r²SCAN+rVV10//rev-vdW-DF2 gives N$_{2}$H$_{4}$* → NH$_{2}$NH* + H* on Mo(321) precovered with 6.3 I/nm² (lateral cell area: 1.11 nm²) (remark: the same calculation in rev-vdW-DF2 missed its lab check on clean surfaces' barriers; the barrier may be too high, as the path starts above the reactants' lowest state) an activation barrier relative to the adsorbed reactant of 0.54 eV, a reverse activation barrier from the separately adsorbed products of 1.45 eV and a transition-state energy relative to that on the clean surface, both referenced to the gas phase of 0.41 eV.
PBEsol ΔSCF on r²SCAN+rVV10 geometries predicts that a surface Hf atom (bonded to 4 O, and to N of the adsorbate; 0.8 Å below the adsorbate-free surface's top heavy atom) beside reacted SiMe3(NHSiMe3) (split into C3H10NSi (on Hf) and C3H9Si (on O)) on bare monoclinic HfO2(001) (coverage 0.95 per nm²) (remark: its lab check passed, but had no case like this; the surface is metastable, as it has a lower form; its calibration, in a metal, may not carry over; other products may be lower; less sure for a transition metal in a compound) has a BE(Hf 4f7/2) relative to E$_{vac}$ of the surface prior to adsorption (single-line experimental calibration) of 21.74 eV.
DLPNO-CCSD(T)/CBS//B3LYP-D4 plus ωB97M-V/SMD solvation predicts that the conversion of Br$_{2}$ and Al(OH)$_{2}$(NH$_{2}$)(H$_{2}$O) to NH$_{2}$Br and AlBr(OH)$_{2}$(H$_{2}$O) in an aqueous medium (1 molar in pure water, molecules treated as undissociated, explicit solvent omitted) (remark: checked against only a few measurements) has a free-energy change ΔG from reactants to products at 25 °C of 38.4 kJ mol⁻¹.
HSE06 on r²SCAN+rVV10 geometries gives t-phase HfO$_{2}$ (space group P42/nmc) with 9.38 cation% La and 9.38 cation% P (stress-free, Hf$_{26}$La$_{3}$P$_{3}$O$_{64}$ SQS supercell, one configuration) (remark: not checked against measurements; the tetragonal cell is distorted, and is tetragonal only on average) a theoretical band gap (counting any defect levels) of 5.8 eV.
r2SCAN meta-GGA predicts that an O atom (bonded to 1 In and 2 Zn; 3.27 Å from the defect) at an O vacancy with one H 4.3 Å away (charge +1; as H on metal; the missing O was bonded to 2 In and 1 Ga; the metals nearest to the vacant site are Ga at 1.9 Å, In at 2.4 Å, In at 2.9 Å, Zn at 3.3 Å and Zn at 4.0 Å) in low-density amorphous InGaZnO$_{4}$ (4.75 g/cm³) (remark: such values missed their lab check; a learned potential made the glass) has a C_Q(¹⁷O) of 5.82 MHz and an electric field gradient asymmetry parameter of 0.37.
HSE06 at r²SCAN's lattice gives Ga-site B adjacent to a Ga interstitial in wurtzite gallium nitride (defect charge 0, Cs point symmetry) a B–N bond length at the defect of 1.314 Å.
DFT (PBEsol) gives the band of the bend of GeH bonded to three Ge (2 modes per cell) at the reacting site after the step AsH3(g) → AsH2* + H* (at the two atoms of one dimer (bare Ge and bare Ge)) on clean (2 × 1) Ge(001) surface (A$_{cell}$ = 2.6 nm²) (remark: not checked against measurements; the product may have lower forms) an infrared intensity I$_{⊥}$ (per cell, field perpendicular to the surface plane) of 0.6 km/mol.
HSE06 hybrid DFT predicts that O-site F adjacent to Ge-site Y in α-quartz germania (P3$_{1}$21) (charge -1, spin 1/2, about C1 symmetry, nucleus: O with 2 Ge at 1.73 to 1.78 Å, 1.78 Å from the atom with the most spin) (remark: this charge is never the stable one) has a smallest-magnitude principal value of the ¹⁷O hyperfine tensor of -51.5 MHz, a ¹⁷O HFC principal value A$_{ii}$ (second largest in magnitude) of -52.1 MHz, a ¹⁷O principal hyperfine coupling constant (largest in magnitude) of -76.6 MHz and a core-polarisation term of the isotropic ¹⁷O HFCC of 5.33 MHz.
r2SCAN meta-GGA gives Hf-site Fe in HZO (Pc) (μ$_{tot}$(q = -1) = 5 μB, μ$_{tot}$(q = -2) = 4 μB) (remark: such values missed their lab check) a structural relaxation energy of the q = -1 state from the atomic positions of the q = -2 state of 0.84 eV, a Huang–Rhys factor in charge state -1, starting from the geometry of charge state -2 of 15, an effective phonon energy ħΩ in charge state -1, along the -1/-2 configuration coordinate of 47 meV, a structural relaxation energy of the q = -2 state from the atomic positions of the q = -1 state of 0.82 eV, a Huang–Rhys factor in charge state -2, starting from the geometry of charge state -1 of 15 and an effective phonon energy ħΩ in charge state -2, along the -1/-2 configuration coordinate of 45 meV.
harmonic transition-state theory on optB88-vdW//rev-vdW-DF2 gives the reaction Al(acac)Cl* → Al(acac)* + Cl* on Al/Cu-terminated θ-CuAl2(101) (acac: acetylacetonate) (remark: the same calculation in rev-vdW-DF2 missed its lab check on barriers) a log10 k$_{fwd}$ (s⁻¹) at 200 °C of 6.0, a log10 k$_{fwd}$ (s⁻¹) at 300 °C of 7.5 and a log10 k$_{fwd}$ (s⁻¹) at 400 °C of 8.5.
r²SCAN+rVV10//rev-vdW-DF2 gives CH$_{2}$CH(CH$_{2}$)NC(CH$_{3}$)NC(CH$_{2}$)CH$_{2}$* dissociation to CH$_{3}$CNCH(CH$_{2}$)CH$_{2}$* + CH$_{2}$C(CH$_{2}$)N* on NiAl(100)-Al (remark: the same calculation in rev-vdW-DF2 missed its lab check) an activation barrier relative to the adsorbed reactant of 1.02 eV.
PW6B95-D3(BJ)//ωB97X-D3(BJ) predicts that the gas-phase formation of Mo(SiCl$_{3}$)Br$_{3}$ and SiBrCl$_{3}$ from MoBr$_{4}$ and Si$_{2}$Cl$_{6}$ by silylation (remark: not checked against measurements) has a ΔH$_{rxn}$ at 298 K of -0.5 kJ mol⁻¹.
LAK on r²SCAN geometries gives a Zn atom (neighbours O at 1.95, 1.96, 1.99 and 2.05 Å; nearest metal Zn at 2.82 Å; 4.84 Å from the defect) at an O vacancy with one H 3.3 Å away (charge 0; as H on metal; the missing O was bonded to 4 Zn; the metals nearest to the vacant site are In at 1.8 Å, Zn at 2.0 Å, Zn at 2.1 Å, In at 2.5 Å and Zn at 3.4 Å) in amorphous indium zinc oxide with an atomic In:Zn ratio of 1:5 (remark: not checked against measurements; a learned potential made the glass; it may ionize in a larger cell; the isotropic part lacks core polarization; this form is never the stable one in HSE06) a ⁶⁷Zn Fermi contact coupling constant of 13.1 MHz, a principal ⁶⁷Zn HFCC (smallest in magnitude) of 12.2 MHz, an intermediate-magnitude principal value of the ⁶⁷Zn hyperfine tensor of 12.5 MHz and a principal ⁶⁷Zn hyperfine coupling constant of largest magnitude of 14.7 MHz.
r²SCAN-D4/SMD//B3LYP-D4 predicts that the aqueous oxidation of the Si-Si bond of Si(OH)F-Si on an edge of a ten-atom cage cut from silicon and capped with H, as on a (100) face (a cluster model of silicon) by ClO⁻ (3 further explicit waters, etchant at 1 mol/L, multistep oxidation) (remark: this method missed its lab check; rough, as its top isn't a saddle; only the oxidant's O transfer was searched, and its Cl transfer may be much faster) has a Gibbs free energy of activation ΔG‡ at 25 °C for the greatest climb from the reactants or any previously reached minimum of 24.6 kJ mol⁻¹ and a log₁₀(k$_{TST}$/s⁻¹) per bond (25 °C, [etchant] = 1 M) of 8.5.
r²SCAN with half a core hole gives an O atom (neighbours Ga at 1.87 Å (which has 4 O), In at 2.08 Å (5 O), In at 2.11 Å (5 O)) in amorphous indium gallium oxide with an atomic In:Ga ratio of 1:2 (defect-free, melt-quenched sample 8, broadened by 1 eV, energy scale aligned to the experimental peak of ZnO) (remark: such values missed their lab check; a learned potential made the glass) an O K-edge onset energy (σ = 0.25 Mb) of 531.96 eV, a centroid energy of the O K-edge absorption spectrum between 528 and 548 eV of 538.67 eV, an energy of the 1st of 5 peaks in the oxygen K-edge X-ray absorption spectrum of 533.2 eV, a photon energy of O K-edge absorption peak 2 of 5 of 534.8 eV, an O K-edge photoabsorption peak location (no. 3 of 5) of 537.6 eV and an O K-edge NEXAFS peak position (4th of 5) of 539.5 eV.
scalar-relativistic CCSD(T) gives an isolated pair of neutral Ta and Pb atoms (lowest electronic state found, relative to the separate atoms) (remark: not checked against measurements) a pair potential V(r) at r = 1 Å of 343.5 eV and a pair potential V(r) at r = 1.1 Å of 220.8 eV.
DD-PBE0 on HSE06 geometries predicts that Al on Sn's site next to Al on Sn's site in rutile SnO2 (P42/mnm) (charge -1, spin 1/2, about Cs symmetry) has a total spin population on the Al atoms of -0.01 electrons, a total spin population on the O atoms of 1.02 electrons and a total spin population on the Sn atoms of -0.01 electrons.
r²SCAN+rVV10//rev-vdW-DF2 predicts that the reaction Al(C2H5)3* → Al(C2H5)2* + C2H5* on Al-terminated RuAl(100) precovered with 2.5 Me-amd per nm² (1.61 nm² cell, Me-amd: N,N'-dimethylacetamidinate) (remark: the same calculation in rev-vdW-DF2 missed its lab check on clean surfaces' barriers; the layer rearranges into a higher form than its reference, and a lower one may exist) has an activation barrier relative to the adsorbed reactant of 1.04 eV and an apparent activation barrier, referenced to the gas-phase reactant of -0.24 eV.
HSE06 ΔSCF on r²SCAN+rVV10 geometries predicts that a C atom (in C2H3O2; bonded to 2 O and C) of reacted acetic acid (split into C2H3O2 (on Ti) and H (on O)) on clean (110) face of TiO$_{2}$ in the rutile structure (areal coverage of 0.87 per square nanometer) (remark: not checked against measurements; other products may be lower; less sure, as electrons probably drifted into a level that the hole pulls down) has a C 1s BE shift (reference: C attached to C and 2 O in AcOH vapor) of -0.53 eV.
r²SCAN on HSE06 geometries gives Ge on Al's site next to Y on Al's site in α-Al2O3 (R-3c) (charge 0, spin 1/2, about C3 symmetry, nucleus: O with 4 Al at 1.86 to 2.00 Å, 4.73 Å from the atom with the most spin, mean of 3 alike) (remark: this charge is never the stable one) an eQV_zz/h at the ¹⁷O nucleus of 2.41 MHz and a Voronoi atomic spin population ρ of 0.004 electrons.
RPBE ΔSCF on r²SCAN+rVV10 geometries predicts that a C atom (bonded to 3 H and C) of intact adsorbed Pt(MeCp)Me3 on clean Rh(111) (areal coverage of 1.01 per square nanometer) (remark: its lab check passed, but had no case like this; partly dissociated, with a bond stretched by over 18%) has a binding energy of the C 1s photoemission line (zero at the Fermi level, calibrated using one measured line) of 284.03 eV.
r²SCAN + one-dimensional multiphonon theory with HSE06 coupling predicts that Zr-site Ta in monoclinic zirconium dioxide (μ$_{tot}$(q = +1) = 0 μB, μ$_{tot}$(q = 0) = 1 μB) (remark: from an extrapolated curve; near or past the s-wave limit, so it only shows fast capture; such values missed their lab check badly, and real capture can be far faster) has a direct MPE electron capture cross section at 300 K (initial charge +1) of 1.8e-13 cm².
HSE06 hybrid DFT gives an O vacancy with added H near the interface of monoclinic HfO2(001) on amorphous SiO2 (0.6 Å into the amorphous SiO2 from interface 1) (remark: one site in one model; its rebonding leaves an atom further out short of a bond; not checked against measurements) an E$_{b}$(H) at constant q = -1 (vs. free H atom, E$_{b}$ > 0 means bound) of 2.91 eV and a binding energy (positive if bound) relative to a free H atom (Fermi level at the CBM of monoclinic HfO2) of 2.91 eV.
HSE06 on r²SCAN geometries gives an O atom (bonded to 1 In, 1 Ga and 1 Zn; 3.05 Å from the defect) at an O vacancy with one H 2.6 Å away (charge -1; as H on metal; the missing O was bonded to 1 In and 2 Ga; the metals nearest to the vacant site are Ga at 1.4 Å, In at 1.9 Å, Ga at 2.1 Å, Zn at 3.1 Å and Ga at 3.4 Å) in amorphous mixed oxide of indium, gallium and zinc in the atomic proportions 1:4:1 (remark: such values missed their lab check; a learned potential made the glass; metals trap two of the electrons, and in HSE06 such forms are almost never as stable as charge +1) a C_Q(¹⁷O) of 5.19 MHz.